First-principles data

H-terminated Si(110) except at the reaction site, reaction Si3H8(g) → SiH(SiH3)2* + H* (dissociative adsorption) at two top atoms that surface each other across a trough (bare Si and bare Si), 1.25 nm² cell / r2SCAN+rVV10 (remark: the saddle may be that of another motion) / ZPE shift of the forward reaction barrier, from the adsorbed state: -0.03 eV / zero-point correction to ETS, with the separated reactants as the zero of energy: -0.04 eV
sellaite (MgF2), sulfur incorporated on the fluorine sublattice (SF), in the growth that favours it most, with chemical potentials relative to the elements of 0 eV for S and -4.09 eV for F / r2SCAN with HSE06 band edges (remark: not checked against measurements) / charge-state +1 formation energy (EF at the VB maximum): 0.40 eV / charge-state 0 formation energy (EF at the VB maximum): 3.23 eV / charge-state -1 formation energy (EF at the VB maximum): 8.94 eV / ΔHf (EF = E_VBM + Eg/2): 3.23 eV
interstitial H in amorphous In2O3, 180-atom sample no. 1 / DD-PBE0 (remark: a learned potential made the glass; not checked against measurements) / (+1/-1) transition level below the conduction band minimum (most stable site for each charge state, hydride only for charge -1): -1.21 eV / Ec − E(+1/-1), lowest-energy site for each charge state: -0.78 eV
beta-Si3N4, hydrogen interstitial defect (H_i), charge 0, spin 1/2, about C3h symmetry, nucleus: N with 3 Si at 1.74 Å, 2.44 Å from the atom with the most spin, mean of 3 alike / HSE06 (remark: this charge is never the stable one) / net p-electron spin within the atom's projector augmented-wave sphere: 0.030 electrons
the second intermediate in the aqueous cleavage of the Ge-Ge bond of GeH(GeH3)F-GeH3 (a cluster model of germanium) by water, 3 further explicit waters, in pure water, associative path; at this point: with the bond broken and a new group on the center / ωB97M-V/SMD//B3LYP-D4 / IAO charge on the central Ge atom: 1.09 e / q_IAO(leaving Ge): -0.32 e / Wiberg bond order of the new Ge–O bond: 0.77
gas-phase reaction ZrCpMe3 → ZrCpMe2 + Me / a collision-limit estimate on PBE0-D3(BJ) (remark: not checked against measurements) / log10 of the upper limit to the high-pressure-limit rate constant (s⁻¹) at 200 °C: -14.3 / log10 of the upper limit to the high-pressure-limit rate constant (s⁻¹) at 300 °C: -8.7 / log10 of the upper limit to the high-pressure-limit rate constant (s⁻¹) at 400 °C: -4.8
InGaZnO4 (R3m) with Sn on 11.1% of the Ga sites (1.4×10²¹ cm⁻³), crystal with Ga and Zn in separate layers, periodic array of neutral dopants, at the undoped r2SCAN lattice, no spin-orbit coupling / HSE06 on r2SCAN geometries (remark: this method missed its lab check) / calculated energy gap change of the dopant-free host with an equal number of excess electrons in a homogeneous neutralizing background: -0.130 eV / optical band gap widening (undoped host, same electron concentration, jellium background): 1.257 eV / electron optical mass in the jellium-doped pure host at equal carrier density: 0.443 m_e / unscreened plasma energy ħω_p of the undoped host at the same electron density in jellium: 2.06 eV
gaseous CuCl(CNMe), name: chloro(methyl isocyanide)copper / PBE0-D3(BJ)//ωB97X-D3(BJ) (remark: not checked against measurements) / adiabatic electron affinity (AEA): 0.59 eV / vertical detachment energy of the anion: 1.38 eV
a-SiO2 (4.1 OH/nm²), reaction [C4H12NSi]* + Ru(dmbd)(CO)3 → [C4H12NSi]Ru(dmbd)(CO)2* + CO (Ru(dmbd)(CO)3 = tricarbonyl(2,3-dimethylbutadiene)ruthenium) at a full inhibitor layer of bis(dimethylamino)dimethylsilane (bound by SiMe2(NMe2)2 + H* → SiC4H12N* + C2H7N; 2.1 per nm²), less one molecule per cell,, 1.45 nm² cell / optB88-vdW//r2SCAN+rVV10 (remark: not checked against measurements; one patch of a glass that a learned potential made; the reference layer relaxed to a lower form; the slab has a lower form) / reaction energy from the separated reactants to the adsorbed products: 0.57 eV / ΔE_rxn (separated reactants → separated products): 0.81 eV
an N vacancy near the interface of Si3N4 on the polar faces of GaN, 6.0 Å into the GaN from interface 2, the N face, (000-1), of GaN against Si3N4, at a site bonded to 4 Ga / HSE06 (remark: one site in one model; this method missed its lab check) / (+1/0) charge transition level above the VBM of amorphous Si3N4: 2.84 eV / energy from the +1/0 transition level up to the amorphous Si3N4 CBM: 1.60 eV / thermodynamic charge transition level ε(0/-1) referenced to the GaN valence band maximum: 3.19 eV / EC − Et (0/-1, GaN): 0.02 eV / (0/-1) charge transition level above the VBM of amorphous Si3N4: 2.94 eV / energy from the 0/-1 transition level up to the amorphous Si3N4 CBM: 1.50 eV
clean (110) surface of AlAs, reaction Bi (adatom) + As (top layer) → Bi (top layer) + As (adatom) (an adatom's exchange into the top layer), 1.36 nm² cell / r2SCAN+rVV10 (remark: not checked against measurements) / E_rxn: 0.97 eV
MgO, gallium incorporated on the magnesium sublattice (GaMg), in its lowest form at each charge / HSE06 (remark: not checked against measurements) / E(+/−) - E_VBM: 5.69 eV / d(ET − EV)/dp, +1/-1 level: 48 meV/GPa / pressure dependence of the (+1/-1) level depth below EC, d(EC − ET)/dP: 17 meV/GPa
amorphous In-Ga-Zn-O (In:Ga:Zn = 1:3:6), O atom (neighbours Zn at 1.97 Å (which has 4 O), Zn at 2.00 Å (4 O), In at 2.03 Å (5 O); 2.81 Å from the defect) at an O vacancy (charge 0; the missing O was bonded to 1 In, 2 Ga and 1 Zn; nearest metals Ga at 1.6 Å, Ga at 1.7 Å, Zn at 1.8 Å, In at 2.8 Å and Ga at 3.2 Å), 1 eV broadening, energy scale calibrated to ZnO's measured peak / r2SCAN with half a core hole (remark: not checked against measurements; a learned potential made the glass) / absolute height of the 1st of 4 peaks in the oxygen K-edge absorption spectrum: 1.11 Mb / O K-edge absorption cross section at the 2nd of 4 peaks: 0.76 Mb / σ_abs at the 3rd of 4 O K-edge peaks: 0.85 Mb / peak absorption cross section σ_peak at the oxygen K edge (4th peak out of 4): 0.50 Mb
the gas-phase dissociative electron attachment e⁻ + Ir(NH3) → Ir⁻ + NH3 / ωB97M-V//ωB97X-D3(BJ) (remark: not checked against measurements) / reaction threshold energy from thermochemistry at 0 K: -0.40 eV
IrAl (Pm-3m, cubic), suspended (100)-oriented film, 1.05 nm in thickness,, 7 atomic layers, both faces Al-terminated / RPBE on rescaled r2SCAN geometries / largest atomic moment, m_max: 0.14 μ_B / algebraically smallest magnetic moment on any atom (largest moment defined as positive): 0.00 μ_B / net magnetic moment per 7-atom cell (sum of atomic moments): 0.51 μ_B
monoclinic ZrO2 (P21/c), interstitial O, charge -1, spin 1/2, about C1 symmetry, nucleus: O with 2 O at 2.04 to 2.32 Å and 3 Zr at 2.11 to 2.36 Å, part of the defect and with the most spin / HSE06 (remark: this charge is never the stable one) / smallest-magnitude principal value of the ¹⁷O hyperfine tensor: 39.6 MHz / principal component of A(¹⁷O) with the second-largest magnitude: 40.4 MHz / oxygen-17 hyperfine interaction tensor eigenvalue farthest from zero: -251 MHz / core spin-polarisation contribution to A_iso(¹⁷O): 85.0 MHz
2H-WSe2 (P63/mmc, hexagonal), phosphorus incorporated on the selenium sublattice (PSe), 2H polytype, at the measured lattice, charge -1, atom: W with 1 P at 2.44 Å and 5 Se at 2.52 to 2.54 Å, 2.4 Å from the defect / HSE06 ΔSCF on r2SCAN geometries (remark: such values missed their lab check, which had only other elements) / change in tungsten 4f binding energy from its perfect-crystal value: -0.61 eV
wurtzite AlN with Mg on 25% of the cation sites and W on 8.33% of the cation sites, stress-free, one quasi-random Al32Mg12W4N48 cell / HSE06 (remark: this method missed its lab check) / calculated band gap (counting any defect levels): 1.58 eV
pair of Pt(111) electrodes separated by amorphous HfO2, O atom (bonded to 4 Hf at 2.12 to 2.25 Å; 5.2 Å into the amorphous HfO2 from the electrode's outer plane) in a stack / PBEsol ΔSCF on r2SCAN geometries (remark: atoms' shifts narrowly missed their lab check; one small model of the interface; the stack has a lower, rebuilt form; the oxide's binding energies are probably too high) / Fermi-level-referenced O 1s binding energy (calibrated with one measured line): 529.59 eV
Cl on O's site in amorphous In-Ga-Zn oxide (In:Ga:Zn = 3:2:1), at an O site originally bonded to Ga at 1.88 Å, Zn at 1.98 Å, In at 2.36 Å, In at 2.58 Å, Fermi level at the conduction band minimum, against ½Cl2 and ½O2 / DD-PBE0 (remark: a learned potential made the glass; not checked against measurements; one site in one model; includes a lasting rearrangement of the glass) / energy required to form the defect in charge state -1: 2.50 eV
the gas-phase reaction Al(CH3CH(CH2)CH3)2(EtCp) → AlH(CH3CH(CH2)CH3)(EtCp) + CH3C(CH2)CH3 / ωB97M(2)//PBE0-D3(BJ) (remark: the same calculation in ωB97M-V missed its lab check on main-group barriers) / enthalpy of activation at 298 K for a single step: 142.3 kJ mol⁻¹
gaseous RuMeF, name: fluoro(methyl)ruthenium / binary-encounter-Bethe (BEB) theory on Hartree-Fock orbitals with an ωB97M-V threshold (remark: not checked against measurements; Hartree-Fock's electronic state may differ from DFT's) / electron-impact ionization rate constant (Maxwellian EEDF, Te = 2 eV): 1.7e-16 m³/s / electron-impact ionization rate constant (Maxwellian EEDF, Te = 3 eV): 1.4e-15 m³/s / electron-impact ionization rate constant (Maxwellian EEDF, Te = 5 eV): 9.6e-15 m³/s / electron-impact ionization rate constant (Maxwellian EEDF, Te = 10 eV): 5.3e-14 m³/s
bare W(110), reaction ZrCp(NMe2)3 → C11H22N3Zr* + H* (by C-H scission; ZrCp(NMe2)3 = (cyclopentadienyl)tris(dimethylamido)zirconium) at a full inhibitor layer of aniline (bound by aniline → C6H6N* + ½ H2; 2.0 per nm²), less one molecule per cell,, 1.48 nm² cell, gas at 10 Pa / transition-state theory on rev-vdW-DF2//r2SCAN+rVV10 (remark: not checked against measurements; assumes that the H is carried off; with estimated vibrations) / log10 of the site-normalized net reaction rate in s⁻¹ at 150 °C, with competing channels neglected: 4.2 / log10 of the site-normalized net reaction rate in s⁻¹ at 250 °C, with competing channels neglected: 3.2 / log10 of the site-normalized net reaction rate in s⁻¹ at 350 °C, with competing channels neglected: 1.6
Mo (Im-3m, cubic), H atom adsorption on the (110) surface, unreconstructed, with the step along [1-11], on the vicinal (5 4 -1) surface with terraces 11.5 Å wide, one H per 8.1 Å of step, with H at the step, bonded to 2 Mo of the step's edge and 1 Mo of the step's foot / PBEsol / vertical distance above the unrelaxed step edge: -0.13 Å / lateral distance from the unrelaxed step edge (positive towards the lower terrace): 1.27 Å / minimum H-Mo distance: 1.91 Å